Relaxed structures from a DFT study of Bi on Si's site next to interstitial F in Si (Fd-3m)

They can include metastable forms and reference structures, such as a clean host or a free molecule. Learned potentials proposed many of the starting structures, and made any amorphous part.

A periodic cell (BiFSi255), relaxed in DD-r2SCAN (8.5% exact exchange):
257
Lattice="-10.8755 10.8755 10.8755 10.8755 -10.8755 10.8755 10.8755 10.8755 -10.8755" pbc="T T T"
Si 10.879 8.159 -8.16
Si 9.512 12.217 -6.794
Si 8.171 8.157 -5.453
Si 10.877 5.439 -5.441
Si 5.441 10.879 -5.442
Si 10.876 10.869 -5.431
Si 5.43 16.314 -5.431
Si 14.949 4.087 -4.074
Si 6.823 6.793 -4.104
Si 12.234 6.797 -4.079
Si 9.518 9.511 -4.076
Si 6.8 12.238 -4.082
Si 5.479 8.168 -2.76
Si 10.876 2.723 -2.713
Si 8.166 5.436 -2.725
Si 13.591 5.443 -2.716
Si 10.877 8.154 -2.717
Si 8.161 10.879 -2.722
Si 5.441 13.599 -2.722
Si 2.716 16.315 -2.717
Si 4.202 6.693 -1.483
Si 4.076 1.359 -1.358
Si 9.524 1.355 -1.355
Si 14.951 1.358 -1.36
Si 6.827 4.055 -1.369
Si 12.235 4.081 -1.357
Si 17.662 4.073 -1.365
Si 9.52 6.794 -1.361
Si 14.951 6.798 -1.359
Si 6.809 9.517 -1.36
Si 4.078 12.247 -1.36
Si 1.359 20.389 -1.359
Si 12.235 9.506 -1.349
Si 4.068 17.673 -1.349
Si 5.437 -0.001 0.001
Si 10.88 -0.003 0.003
Si 2.714 2.713 0.004
Si 8.171 2.706 0.004
Si 13.593 2.719 0
Si 18.987 2.675 -0.017
Si 5.482 5.405 -0.006
Si 10.877 5.438 0.002
Si 16.307 5.436 -0.005
Si 8.167 8.158 -0.001
Si 13.595 8.152 0.005
Si 5.479 10.917 -0.011
Si 2.719 13.605 -0.001
Si -0.001 16.315 0.002
Si 2.714 19.033 0.005
Bi 2.62 8.059 0.098
Si 4.104 4.06 1.349
Si 20.389 -1.36 1.358
Si 1.356 1.343 1.362
Si 17.647 1.335 1.358
Si 6.804 1.35 1.36
Si 12.234 1.361 1.359
Si 9.517 4.079 1.359
Si 14.952 4.077 1.358
Si 6.807 6.801 1.356
Si 12.235 6.796 1.36
Si 9.52 9.517 1.363
Si 1.362 12.245 1.356
Si 6.823 12.261 1.364
Si -1.359 14.956 1.359
Si 4.079 14.959 1.363
Si 1.358 17.674 1.36
Si 4.202 9.64 1.464
Si 1.025 6.463 1.693
Si 2.723 -0.005 2.721
Si 8.16 -0.006 2.718
Si 13.591 -0.002 2.717
Si 19.025 -0.007 2.718
Si -0.005 2.686 2.723
Si 5.449 2.706 2.721
Si 10.876 2.722 2.717
Si 16.306 2.712 2.718
Si 8.158 5.437 2.72
Si 13.596 5.441 2.715
F 0.037 5.475 2.682
Si 10.877 8.155 2.719
Si 8.166 10.881 2.721
Si -0.002 13.597 2.72
Si 5.443 13.604 2.721
Si -2.717 16.315 2.717
Si 2.716 16.315 2.719
Si 2.801 5.371 2.786
Si -0.067 8.24 2.786
Si 5.482 8.162 2.751
Si 2.724 10.92 2.751
Si 4.075 -4.077 4.076
Si 9.516 -4.078 4.077
Si 1.36 -1.36 4.08
Si 6.792 -1.363 4.07
Si 12.231 -1.358 4.073
Si 17.67 -1.364 4.076
Si 4.084 1.349 4.084
Si 9.514 1.364 4.072
Si 14.948 1.357 4.076
Si 1.385 4.017 4.14
Si 6.798 4.078 4.079
Si 12.234 4.088 4.069
Si 17.654 4.075 4.082
Si -1.422 6.823 4.14
Si 4.104 6.808 4.096
Si 9.517 6.798 4.078
Si 1.369 9.543 4.096
Si 6.827 9.526 4.102
Si -1.361 12.236 4.079
Si 4.088 12.265 4.102
Si 1.359 14.956 4.078
Si -1.351 17.672 4.069
Si 2.719 -2.719 5.438
Si 8.143 -2.723 5.423
Si 13.595 -2.718 5.427
Si 5.442 -0.007 5.437
Si 10.873 0.006 5.428
Si -2.716 2.722 5.434
Si 8.157 2.719 5.438
Si 13.594 2.734 5.422
Si 10.876 5.44 5.435
Si 2.714 8.153 5.444
Si 5.439 10.877 5.444
Si 10.876 10.87 5.434
Si -2.72 13.595 5.438
Si 5.431 16.314 5.434
Si 2.736 2.675 5.482
Si -0.005 5.434 5.471
Si 5.449 5.436 5.451
Si -2.764 8.174 5.482
Si 8.171 8.152 5.451
Si -0.003 10.888 5.451
Si 2.714 13.609 5.451
Si 9.515 -6.798 6.796
Si 6.787 -4.079 6.79
Si 12.238 -4.075 6.787
Si 4.078 -1.361 6.799
Si 14.954 -1.359 6.785
Si 9.492 -1.35 6.767
Si 1.36 1.335 6.822
Si 6.794 1.361 6.796
Si 12.23 1.386 6.771
Si -1.363 4.075 6.815
Si 4.084 4.073 6.807
Si 9.514 4.084 6.793
Si 14.948 4.081 6.799
Si -4.104 6.799 6.822
Si 1.356 6.795 6.814
Si 6.804 6.797 6.806
Si 12.234 6.797 6.796
Si -6.8 9.517 6.799
Si -1.365 9.522 6.807
Si 4.076 9.515 6.798
Si 9.524 9.512 6.802
Si -4.078 12.232 6.796
Si 1.358 12.242 6.806
Si 6.798 12.236 6.8
Si -1.354 14.952 6.793
Si 13.6 -5.47 8.112
Si 8.143 -5.44 8.145
Si 10.842 -2.713 8.112
Si 13.605 0.041 8.115
Si 5.436 -2.72 8.157
Si 2.719 -0.016 8.173
Si 8.15 0.002 8.155
Si 0.001 2.712 8.164
Si 5.442 2.72 8.164
Si 10.873 2.729 8.151
Si -2.726 5.439 8.164
Si 2.723 5.436 8.162
Si 8.16 5.439 8.163
Si -5.454 8.158 8.173
Si -0.002 8.162 8.162
Si 5.437 8.156 8.158
Si 10.88 8.154 8.16
Si -8.158 10.875 8.157
Si -2.719 10.88 8.164
Si 2.717 10.875 8.158
Si 8.157 10.868 8.152
Si -5.436 13.589 8.155
Si 5.43 13.595 8.152
Si 12.13 -1.235 9.392
Si 12.245 -6.815 9.49
Si 9.498 -4.068 9.49
Si 6.796 -1.361 9.517
Si -1.357 1.357 9.521
Si 4.078 1.358 9.518
Si 9.492 1.39 9.506
Si -4.081 4.081 9.521
Si 1.36 4.077 9.517
Si 6.792 4.087 9.52
Si 12.231 4.083 9.515
Si -1.362 6.798 9.517
Si 4.078 6.798 9.519
Si 9.518 6.798 9.519
Si -4.081 9.517 9.518
Si 1.359 9.516 9.519
Si 6.795 9.514 9.516
Si 9.51 12.225 9.51
Si 10.808 -5.504 10.793
Si 8.15 -2.723 10.88
Si 0.002 -0.002 10.878
Si 5.436 0 10.877
Si 10.842 0.045 10.87
Si -2.704 2.734 10.875
Si 2.719 2.719 10.876
Si 8.143 2.734 10.88
Si -5.44 5.44 10.878
Si 0.003 5.441 10.873
Si 5.434 5.443 10.878
Si -2.72 8.157 10.876
Si 2.714 8.152 10.875
Si 8.156 8.156 10.875
Si 5.421 10.86 10.874
Si 10.873 10.87 10.871
Si 9.454 -6.859 12.209
Si 6.78 -4.081 12.238
Si 4.075 -1.359 12.234
Si 9.498 -1.333 12.225
Si 1.359 1.361 12.235
Si 6.787 1.367 12.235
Si -1.351 4.088 12.235
Si 4.075 4.081 12.234
Si -4.078 6.797 12.235
Si 1.358 6.796 12.234
Si 6.798 6.797 12.235
Si -6.798 9.514 12.234
Si -1.358 9.513 12.234
Si 4.068 9.506 12.234
Si 8.123 -5.442 13.598
Si 5.432 -2.714 13.596
Si 2.716 -0.003 13.589
Si 8.143 0.012 13.597
Si 0.002 2.722 13.593
Si 5.431 2.723 13.594
Si -2.717 5.44 13.593
Si 2.716 5.438 13.593
Si -5.441 8.154 13.589
Si -0.001 8.155 13.593
Si 5.435 8.154 13.592
Si 4.074 1.355 14.945
Si 6.801 4.077 14.948
Si 4.079 6.794 14.949
Si 4.077 -4.077 14.955
Si 1.36 -1.362 14.952
Si 6.786 -1.353 14.959
Si -1.354 1.364 14.955
Si -4.075 4.084 14.955
Si 1.359 4.079 14.952
Si 2.718 -2.718 16.314
Si 5.43 0.005 16.312
Si -2.72 2.719 16.313
Si 2.714 2.706 16.299
Si -0.002 5.437 16.311
Si 5.443 5.436 16.304
Si 4.088 4.055 17.643
Si 1.358 1.35 17.665
Si -0.003 2.706 19.02

A periodic cell (BiFSi255, charge +2), relaxed in r2SCAN:
257
Lattice="-10.8885 10.8885 10.8885 10.8885 -10.8885 10.8885 10.8885 10.8885 -10.8885" pbc="T T T"
Si 9.535 9.528 -9.522
Si 10.891 8.162 -8.163
Si 8.176 10.889 -8.163
Si 9.529 6.804 -6.802
Si 14.969 6.803 -6.805
Si 6.835 9.537 -6.776
Si 12.249 9.524 -6.804
Si 5.446 5.442 -5.441
Si 10.89 5.442 -5.442
Si 16.33 5.444 -5.443
Si 8.183 8.163 -5.428
Si 13.61 8.165 -5.445
Si 5.447 10.89 -5.433
Si 10.888 10.884 -5.443
Si 8.164 13.608 -5.445
Si 9.525 4.081 -4.082
Si 14.966 4.086 -4.082
Si 6.805 6.808 -4.083
Si 12.248 6.806 -4.085
Si 4.087 9.532 -4.074
Si 9.536 9.528 -4.074
Si 6.808 12.253 -4.077
Si 4.087 14.984 -4.07
Si 5.439 2.723 -2.722
Si 10.888 2.729 -2.703
Si 16.332 2.725 -2.726
Si 2.721 5.442 -2.719
Si 8.165 5.448 -2.722
Si 13.611 5.451 -2.723
Si 5.446 8.167 -2.719
Si 10.894 8.166 -2.719
Si 2.723 10.89 -2.717
Si 8.167 10.887 -2.721
Si 5.444 13.613 -2.721
Si 2.722 16.339 -2.714
Si 14.975 1.362 -1.352
Si 6.752 4.136 -1.37
Si 12.243 4.102 -1.359
Si 4.065 6.823 -1.363
Si 9.526 6.81 -1.365
Si 14.969 6.806 -1.356
Si 1.359 9.529 -1.361
Si 6.806 9.529 -1.361
Si 9.526 12.245 -1.359
Si 4.084 12.252 -1.359
Si 1.364 14.972 -1.358
Si 9.396 1.492 -1.344
Si 5.431 0.005 0.005
Si 16.393 0.044 -0.014
Si 2.718 2.72 -0.005
Si 13.596 2.734 -0.007
Si 8.07 2.818 0.037
Si 0.003 5.448 -0.004
Si 16.33 5.443 -0.002
Si 5.413 5.475 0.003
Si 10.883 5.457 0.005
Si 2.713 8.175 0
Si 8.168 8.17 -0.005
Si 0.006 10.882 0.002
Si 5.439 10.885 -0.004
Si 2.725 13.613 0
Si 8.147 13.592 -0.004
Si 0.005 16.331 0.003
Si 2.721 19.053 0.001
Si 10.547 0.341 0.323
Si 9.431 -1.361 1.45
Si 1.363 1.35 1.351
Si 6.771 1.376 1.373
Si 17.729 1.393 1.371
Si 12.249 1.457 1.45
Si -1.351 4.093 1.361
Si 4.074 4.084 1.352
Si 9.512 4.117 1.373
Si 14.972 4.082 1.362
Si 1.359 6.808 1.356
Si 6.803 6.814 1.352
Si 12.254 6.809 1.361
Si 4.08 9.529 1.356
Si 9.538 9.525 1.351
Si 6.794 12.239 1.361
Si 1.361 12.252 1.358
Si -1.358 14.971 1.36
Si 4.084 14.974 1.36
Si 1.362 17.695 1.361
Si 15.129 -1.185 1.517
Si 5.44 -2.723 2.722
Si 2.717 -0.01 2.717
Si -0.002 2.704 2.702
Si 5.421 2.732 2.733
Si 16.336 2.729 2.724
Si 2.716 5.439 2.708
Si 13.611 5.448 2.722
Si 8.156 5.467 2.733
Si -0.005 8.164 2.714
Si 5.449 8.172 2.708
Si 10.898 8.171 2.717
Si 2.724 10.893 2.714
Si 8.183 10.89 2.702
Si 0.002 13.612 2.719
Si 5.442 13.613 2.719
Si -2.718 16.329 2.727
Si 2.723 16.337 2.718
Si 10.843 -2.699 2.785
Si 16.374 -2.731 2.769
Si 8.098 0.033 2.787
Si 13.587 0.045 2.785
Si 10.855 2.79 2.787
Si 1.366 4.052 4.049
Si 6.836 9.522 4.049
Si 9.495 -4.094 4.117
Si 14.966 -4.078 4.098
Si 6.768 -1.369 4.118
Si 12.249 -1.361 4.117
Si 4.075 1.345 4.077
Si -1.356 1.362 4.086
Si 9.516 1.372 4.111
Si 14.982 1.393 4.117
Si -4.08 4.089 4.087
Si 6.807 4.081 4.08
Si 12.256 4.12 4.118
Si -1.364 6.807 4.076
Si 4.098 6.79 4.053
Si 9.543 6.813 4.077
Si 1.362 9.526 4.064
Si 9.526 12.243 4.086
Si -1.366 12.254 4.073
Si 4.081 12.252 4.076
Si -4.084 14.971 4.084
Si 1.358 14.981 4.073
Si 6.799 14.968 4.087
Si 2.713 2.696 5.425
Si -5.445 5.447 5.446
Si -0.01 5.393 5.389
Si 5.448 5.44 5.434
Si -2.741 8.166 5.431
Si 2.736 8.152 5.395
Si 8.192 8.175 5.425
Si -5.443 10.887 5.447
Si 0.001 10.887 5.421
Si 5.495 10.898 5.389
Si -2.72 13.608 5.445
Si 2.721 13.628 5.431
Si 10.886 -5.448 5.455
Si 8.146 -2.721 5.467
Si 13.612 -2.724 5.466
Si 5.422 0 5.464
Si 10.881 0.007 5.462
Si 8.156 2.731 5.463
Si 13.608 2.742 5.467
Si 10.888 5.466 5.464
Si 1.394 6.724 6.705
Si 4.163 9.494 6.705
Si 9.524 -6.809 6.811
Si 14.968 -6.805 6.806
Si 6.792 -4.088 6.818
Si 12.245 -4.088 6.815
Si 4.071 -1.367 6.817
Si 9.524 -1.366 6.814
Si 6.806 1.349 6.81
Si 1.359 1.354 6.806
Si 12.254 1.364 6.814
Si 4.101 4.035 6.767
Si -1.361 4.08 6.803
Si 9.539 4.082 6.81
Si -4.086 6.81 6.807
Si 6.853 6.787 6.767
Si 12.255 6.817 6.817
Si -1.381 9.544 6.773
Si 9.534 9.529 6.806
Si 6.808 12.249 6.803
Si -4.081 12.251 6.807
Si 1.344 12.269 6.773
Si -0.055 8.031 7.998
Si 2.856 10.943 7.998
Si 2.721 5.372 8.111
Si 5.515 8.166 8.111
Si 10.889 -8.168 8.167
Si 8.163 -5.445 8.168
Si 5.437 -2.722 8.174
Si 10.886 -2.724 8.172
Si 2.717 -0.003 8.171
Si 8.167 -0.005 8.173
Si -0.006 2.714 8.162
Si 5.45 2.705 8.169
Si 10.893 2.721 8.173
Si -2.726 5.444 8.162
Si 8.183 5.437 8.169
Si -5.451 8.166 8.165
Si 10.891 8.171 8.171
Si -8.167 10.882 8.169
Si -2.729 10.889 8.186
Si 8.174 10.894 8.162
Si 1.567 9.321 8.994
Si 4.289 6.598 9.346
Si 9.531 -9.527 9.53
Si 6.804 -6.805 9.529
Si 12.247 -6.806 9.527
Si 9.524 -4.085 9.529
Si 1.363 -1.364 9.53
Si 6.804 -1.365 9.53
Si 9.543 1.345 9.527
Si 4.086 1.35 9.528
Si 6.855 4.033 9.518
Si -4.084 4.084 9.529
Si 1.368 4.059 9.527
Si -6.806 6.808 9.532
Si -1.363 6.802 9.536
Si 9.538 6.802 9.528
Si -9.526 9.525 9.53
Si -4.102 9.534 9.529
Si 6.829 9.52 9.527
Si -6.811 12.251 9.524
F 0.585 10.303 10.025
Si 8.185 -8.148 10.884
Si 2.723 -2.721 10.889
Si 8.164 -2.725 10.889
Si 0.005 -0.002 10.884
Si 5.445 -0.005 10.891
Si 2.725 2.704 10.892
Si 8.195 2.693 10.895
Si -5.444 5.446 10.887
Si -0.045 5.383 10.874
Si 5.52 5.368 10.901
Bi 2.811 8.077 10.913
Si -2.735 8.18 10.881
Si 8.184 8.163 10.892
Si 10.89 10.883 10.884
Si 6.802 -4.085 12.248
Si 4.082 -1.362 12.25
Si 9.524 -1.362 12.246
Si 6.805 1.357 12.249
Si 4.08 4.069 12.247
Si 6.818 6.807 12.247
Si -6.81 9.522 12.249
Si 1.36 1.353 12.255
Si -1.394 4.047 12.26
Si -4.083 6.804 12.25
Si 1.185 6.648 12.405
Si 8.164 -5.443 13.607
Si 5.44 -2.724 13.606
Si 2.726 -0.003 13.614
Si 8.164 -0.003 13.608
Si -0.001 2.712 13.614
Si 5.447 2.718 13.616
Si -2.73 5.441 13.613
Si 2.73 5.402 13.657
Si 4.085 -4.082 14.972
Si 1.364 -1.361 14.973
Si 6.796 -1.359 14.962
Si 4.084 1.359 14.975
Si 1.351 4.053 15.001
Si 2.723 -2.722 16.332
Si 0.003 -0.001 16.333
Si -2.72 2.724 16.332
Si 2.724 2.705 16.349
Si 4.082 -1.36 17.692
Si 1.359 1.352 17.703

A periodic cell (BiFSi255), relaxed in r2SCAN:
257
Lattice="-10.8885 10.8885 10.8885 10.8885 -10.8885 10.8885 10.8885 10.8885 -10.8885" pbc="T T T"
Si 10.892 8.169 -8.17
Si 9.523 12.231 -6.802
Si 8.182 8.167 -5.46
Si 10.89 5.446 -5.447
Si 5.447 10.892 -5.449
Si 10.889 10.882 -5.437
Si 5.437 16.334 -5.437
Si 14.967 4.092 -4.079
Si 6.831 6.801 -4.11
Si 12.249 6.805 -4.084
Si 9.53 9.523 -4.081
Si 6.808 12.253 -4.086
Si 5.486 8.177 -2.764
Si 10.889 2.726 -2.716
Si 8.176 5.442 -2.728
Si 13.607 5.45 -2.719
Si 10.89 8.164 -2.72
Si 8.17 10.892 -2.725
Si 5.447 13.615 -2.725
Si 2.719 16.335 -2.72
Si 4.209 6.699 -1.487
Si 4.081 1.36 -1.36
Si 9.536 1.357 -1.357
Si 14.969 1.359 -1.361
Si 6.835 4.059 -1.371
Si 12.25 4.086 -1.358
Si 17.683 4.078 -1.367
Si 9.532 6.802 -1.362
Si 14.969 6.806 -1.361
Si 6.817 9.528 -1.362
Si 12.25 9.518 -1.351
Si 4.083 12.262 -1.362
Si 4.073 17.694 -1.351
Si 1.361 20.414 -1.361
Si 5.443 -0.001 0.001
Si 10.893 -0.003 0.003
Si 2.717 2.716 0.004
Si 8.181 2.709 0.004
Si 13.61 2.722 0
Si 19.01 2.677 -0.018
Si 5.489 5.411 -0.006
Si 10.89 5.444 0.002
Si 16.327 5.443 -0.005
Si 8.176 8.167 -0.001
Si 13.611 8.162 0.005
Si 5.486 10.931 -0.011
Si 2.723 13.621 -0.001
Si -0.001 16.335 0.002
Si 2.717 19.056 0.005
Bi 2.623 8.068 0.099
Si 20.414 -1.362 1.36
Si 1.358 1.345 1.364
Si 17.668 1.336 1.36
Si 6.812 1.352 1.362
Si 12.249 1.362 1.361
Si 4.109 4.065 1.351
Si 9.529 4.084 1.361
Si 14.97 4.082 1.36
Si 6.815 6.809 1.358
Si 12.25 6.805 1.362
Si 9.532 9.529 1.364
Si 1.364 12.26 1.358
Si 6.831 12.276 1.365
Si -1.361 14.974 1.361
Si 4.084 14.977 1.364
Si 1.36 17.695 1.362
Si 4.209 9.654 1.467
Si 1.027 6.472 1.694
Si 2.726 -0.005 2.724
Si 8.17 -0.006 2.721
Si 13.607 -0.002 2.72
Si 19.047 -0.007 2.721
Si -0.005 2.688 2.726
Si 5.456 2.709 2.725
Si 10.889 2.725 2.72
Si 16.325 2.715 2.721
Si 8.168 5.443 2.723
Si 13.612 5.448 2.719
F 0.035 5.48 2.687
Si 10.89 8.164 2.722
Si 8.176 10.894 2.724
Si -0.002 13.613 2.723
Si 5.45 13.621 2.724
Si -2.72 16.334 2.72
Si 2.719 16.335 2.722
Si 2.805 5.377 2.79
Si -0.068 8.25 2.79
Si 5.489 8.172 2.755
Si 2.727 10.934 2.755
Si 4.08 -4.082 4.081
Si 9.528 -4.083 4.081
Si 1.362 -1.362 4.085
Si 6.8 -1.365 4.074
Si 12.246 -1.36 4.078
Si 17.691 -1.366 4.08
Si 4.089 1.351 4.089
Si 9.525 1.365 4.077
Si 14.966 1.359 4.08
Si 1.387 4.021 4.146
Si 6.806 4.083 4.084
Si 12.249 4.093 4.074
Si 17.675 4.08 4.087
Si -1.424 6.832 4.146
Si 4.109 6.816 4.101
Si 9.529 6.806 4.082
Si 6.835 9.537 4.108
Si 1.371 9.554 4.101
Si -1.362 12.251 4.084
Si 4.092 12.28 4.108
Si 1.361 14.974 4.082
Si -1.352 17.694 4.074
Si 2.722 -2.722 5.445
Si 8.152 -2.726 5.429
Si 13.611 -2.721 5.434
Si 5.449 -0.008 5.443
Si 10.886 0.006 5.434
Si -2.719 2.726 5.441
Si 8.167 2.722 5.445
Si 13.611 2.738 5.429
Si 10.889 5.446 5.441
Si 10.889 10.883 5.44
Si -2.723 13.611 5.445
Si 5.438 16.334 5.44
Si 2.74 2.678 5.489
Si -0.005 5.44 5.478
Si 5.456 5.442 5.458
Si -2.767 8.185 5.489
Si 2.717 8.162 5.45
Si 8.181 8.162 5.458
Si -0.003 10.901 5.458
Si 5.446 10.89 5.45
Si 2.717 13.626 5.458
Si 9.526 -6.806 6.804
Si 6.795 -4.084 6.798
Si 12.253 -4.08 6.795
Si 4.083 -1.363 6.807
Si 9.503 -1.351 6.775
Si 14.972 -1.36 6.793
Si 1.362 1.336 6.831
Si 6.802 1.362 6.804
Si 12.245 1.388 6.779
Si -1.365 4.08 6.824
Si 4.089 4.078 6.816
Si 9.525 4.089 6.801
Si 14.966 4.086 6.808
Si -4.109 6.807 6.831
Si 1.358 6.803 6.822
Si 6.812 6.805 6.815
Si 12.249 6.805 6.804
Si -6.808 9.528 6.807
Si -1.367 9.534 6.816
Si 4.081 9.526 6.806
Si 9.536 9.523 6.81
Si -4.083 12.247 6.804
Si 1.36 12.257 6.815
Si 6.806 12.251 6.808
Si -1.355 14.97 6.801
Si 13.616 -5.477 8.121
Si 10.855 -2.716 8.121
Si 13.621 0.042 8.124
Si 8.152 -5.446 8.154
Si 5.443 -2.723 8.167
Si 2.723 -0.016 8.183
Si 8.16 0.002 8.165
Si 0.001 2.715 8.173
Si 5.449 2.723 8.174
Si 10.886 2.732 8.161
Si -2.73 5.445 8.173
Si 2.726 5.443 8.172
Si 8.17 5.445 8.172
Si -5.461 8.168 8.183
Si -0.002 8.171 8.172
Si 5.443 8.165 8.167
Si 10.893 8.164 8.17
Si -8.168 10.888 8.167
Si -2.722 10.893 8.174
Si 2.721 10.888 8.167
Si 8.167 10.881 8.162
Si -5.443 13.605 8.165
Si 5.436 13.612 8.162
Si 12.143 -1.235 9.401
Si 12.259 -6.823 9.501
Si 9.509 -4.073 9.501
Si 6.804 -1.362 9.529
Si -1.359 1.359 9.533
Si 4.083 1.359 9.53
Si 9.503 1.392 9.518
Si -4.086 4.086 9.533
Si 1.362 4.082 9.529
Si 6.8 4.092 9.532
Si 12.246 4.088 9.526
Si -1.363 6.807 9.529
Si 4.083 6.806 9.53
Si 9.529 6.806 9.53
Si -4.085 9.528 9.53
Si 1.361 9.527 9.53
Si 6.803 9.525 9.527
Si 9.522 12.239 9.521
Si 10.821 -5.511 10.805
Si 8.16 -2.726 10.893
Si 0.002 -0.002 10.891
Si 5.443 0 10.89
Si 10.855 0.045 10.883
Si -2.707 2.738 10.888
Si 2.722 2.722 10.889
Si 8.152 2.737 10.893
Si -5.447 5.446 10.891
Si 0.003 5.448 10.886
Si 5.441 5.45 10.891
Si -2.723 8.167 10.889
Si 2.717 8.162 10.888
Si 8.165 8.166 10.888
Si 5.428 10.872 10.887
Si 10.886 10.883 10.884
Si 9.464 -6.868 12.223
Si 4.08 -1.361 12.249
Si 9.509 -1.334 12.239
Si 1.361 1.362 12.25
Si -1.352 4.093 12.25
Si 4.08 4.086 12.249
Si -4.083 6.805 12.25
Si 1.36 6.805 12.249
Si 6.806 6.805 12.25
Si -6.806 9.525 12.249
Si -1.359 9.525 12.249
Si 4.073 9.517 12.249
Si 6.788 -4.086 12.252
Si 6.795 1.368 12.25
Si 8.132 -5.448 13.615
Si 5.438 -2.717 13.612
Si 2.719 -0.003 13.605
Si 8.152 0.012 13.613
Si 0.002 2.725 13.609
Si 5.438 2.726 13.61
Si -2.72 5.446 13.609
Si 2.719 5.444 13.609
Si -5.448 8.164 13.605
Si -0.001 8.164 13.609
Si 5.442 8.164 13.609
Si 4.082 -4.082 14.973
Si 1.362 -1.364 14.969
Si 6.794 -1.355 14.977
Si -1.355 1.365 14.973
Si 4.078 1.357 14.963
Si -4.08 4.089 14.973
Si 1.361 4.084 14.97
Si 6.809 4.082 14.966
Si 4.084 6.802 14.967
Si 2.721 -2.722 16.333
Si 5.436 0.005 16.332
Si -2.723 2.722 16.332
Si 2.717 2.709 16.318
Si -0.002 5.443 16.331
Si 5.45 5.442 16.323
Si 1.36 1.352 17.687
Si 4.092 4.059 17.663
Si -0.003 2.709 19.043
